DFT results

ordered BiSbSe1.5Te1.5 (R-3m, no. 166), R-3m ordering, 20% unlike pairs by r2SCAN+D3(BJ) => energy relative to the R-3m order with 0% unlike pairs 6.595 meV/atom